Computed values

hybrid DFT (HSE06) predicts that tetragonal rubidium silver bromide RbAgBr₃ [No. 87] has a DOS near E_F (about ±0.4 eV) of 0.191 states/eV per atom.

hybrid DFT (HSE06) gives tetragonal yttrium nickel copper silicide YNiCuSi₂ [No. 119] (remark: doubtful: it includes the strain energy of another functional's geometry) a formation energy of -0.8 eV per atom.